We ran r2SCAN on the recoil ejection of AlCl from the surface of initially adsorbate-free Al(100) slab with Cl added at an areal density of 12.6 nm⁻² (kick along the outward normal to the group fragment of 1 Al and 1 Cl as a whole with ligands that it shared with its neighbours, which has 4 Al-Al and 1 Cl-Al bonds to the surface and whose Al lies 3.74 Å below the highest atom, 1.27 nm² cell at 0 K) and found that its mean Al-Al anchoring bond length, pre-kick is 2.62 Å, its r(Cl–Al) of the bond to the substrate prior to the kick is 2.27 Å, its intra-group Al-Cl bond length in the unkicked structure is 2.25 Å, its net Bader charge on the group before the kick is -0.41 e, its Bader effective charge of the struck aluminum atom before momentum transfer is 0.42 e and its mean Bader charge ⟨q_Al⟩ of its bonding partners before the recoil is 0.65 e.